r2SCAN, harmonic gives Ir1 S1 Sb1 (Pca21, orthorhombic) (element: Sb) an RMS displacement of Sb along one axis at 298 K (r2SCAN) of 0.056 angstrom.